DFT results

DFT (r2SCAN) run on tetragonal Ca2LaZn (#139) finished: ΔHf = -0.16 eV per atom
DFT (r2SCAN) run on Sr2RhCuAl4 (Amm2) finished: ΔHf = -0.51 eV per atom